* tetragonal ScMn2CrN [P4/mmm]: DFT-LDA density ρ 6.687 g/cc, average distance from each atom to its closest neighbor 2.046 angstrom, a-axis lattice constant 3.802 angstrom, cell length c 7.588 angstrom, average of the 12 shortest interatomic distances from the Sc site 2.687 angstrom
* PbI2 (lead diiodide), two-dimensional crystal, +2% in-plane biaxial strain: GGA-PBEsol lowest ω_opt(Γ) (< 0 if imaginary) 58.32 cm^-1
* orthorhombic CdGa2S4 (cadmium gallium sulfide) [Cccm]: PET-OMat-S (machine-learned potential) enthalpy of formation -0.5 eV atom⁻¹
* rhombohedral CdSnF4 [R-3m]: GGA-PBE m_h* (harmonic average over directions) 3.284 m₀, Hill shear modulus 20.39 GPa, Hill-averaged Young's modulus 56.41 GPa, c11 99.14 GPa, c12 67.47 GPa
* rhodochrosite (MnCO3) [R-3c], no spin: PBEsol+U (remark: doubtful: it includes the strain energy of another functional's geometry) ΔE vs. FM start 3756 meV per Mn atom
* orthorhombic TiZrSr2O6 [Amm2]: GGA-PBEsol V/N 13 Å³/atom
* monoclinic NbTaTi2Si8 [Cm], [001] axis strained uniaxially by -0.5%: GGA-PBEsol V/N 14 Å³/atom
* cubic ScMg [Pm-3m]: vdW-DF-cx V/N 23 Å³/atom
* Al4GaN5 [R3m]: GGA-PBEsol m_h* (harmonic average over directions) 0.683 m₀
* MgSn2O5 [Cmcm]: GGA-PBE effective mass of electrons 0.27 m₀
* hexagonal TiHI [P6_3/mmc]: r2SCAN meta-GGA (remark: doubtful: it includes the strain energy of another functional's geometry) enthalpy of formation -0.2 eV atom⁻¹
* hexagonal Be3Na2S4 [P-6m2], biaxially strained by +1.2% in the (0001) plane: GGA-PBEsol (remark: doubtful) m_h* (harmonic average over directions) 0.751 m₀